We ran B3LYP on the point defect Rh_Ta in M'-YTaO₄ (#13) (substitution level 1/4) and found that its calculated gap between filled and empty levels is 1.960 eV, its net spin moment of the cell is 2 μB and its largest spin moment on one atom is 0.973 μB.
We ran DFT-r2SCAN on the point defect Sb_S (next to 4 Cd) in ordered Cd₀.₇₅Hg₀.₂₅S (#115) (substitution level 1/16) and found that its substitution energy is 2.71 eV.
When Mg2Tl (P-62m) is calculated with CHGNet 0.3.0 (machine-learned potential) (remark: doubtful: it relaxed to a cell whose proportions differ from the given one's by over 8%), the volume is 23.8 Å³ per atom.
We ran DFT-r2SCAN on ordered AlP₀.₅Sb₀.₅ (#31) and found that its bulk modulus is 69 GPa.
We ran DFT (LDA) on the ScHf₄Rh₅ (110) surface (#123) (4.6 Å thin film) and found that its density of states within about 0.2 eV of the Fermi level is 0.657 states/eV per atom.
When the neutral point defect Vac_In (site 2 of 2) in In₂GaAl₃N₆ (#6) (calculated in a cell of 24 atoms) is calculated with DFT-PBEsol, the net spin moment of the cell is 3 μB and the largest spin moment on one atom is 0.576 μB.
When LaPbSbO₆ (#149) is calculated with DFT-r2SCAN, the energy of formation is -2.04 eV per atom.
We ran DFT-HSE06 on K₂CdPbO₄ (#10) (remark: doubtful) and found that its calculated widest gap near the Fermi level is 2.143 eV.
We ran optB88-vdW on the point defect Pt_Al (site 4 of 7) in MoAl₄ (#8) (substitution level 1/24) and found that its density of states within about 0.4 eV of the Fermi level is 0.411 states/eV per atom.
We ran DFT-PBEsol on Ti substituting for Cr in Rb2NaCrCl6 (Fm-3m) (1 in 4) and found that its net spin moment of the cell is 10 μB and its largest spin moment on one atom is 2.859 μB.
When the VWPd₄ (110) surface (#123) (7.7 Å thin film) is calculated with r2SCAN+SOC, the calculated band gap is 0.00 eV.
We ran DFT-r2SCAN on Ag₅Sn (#12) and found that its volume is 18.3 Å³ per atom.
We ran vdW-DF3-opt2 on Cu2InAlS2Se2 (C2) and found that its calculated smallest direct gap is 0.492 eV.
When the LaPtInGa₂ (100) surface (#129) (4.4 Å thin film) is calculated with DFT-PBEsol, the density of states within about 0.2 eV of the Fermi level is 0.461 states/eV per atom.
When a (100) film of CsBi2F7 (about 7 Å thick (on the ordered crystal's own axes), with Cl for the outermost F) is calculated with DFT-r2SCAN, the electron affinity is 3.52 eV.
When the neutral point defect Vac_As (site 1 of 2) in In₅N₂PAs₂ (#8) (30-atom cell, μ_i = μ_i(pure element)) is calculated with DFT-PBEsol, the defect formation energy is 0.73 eV.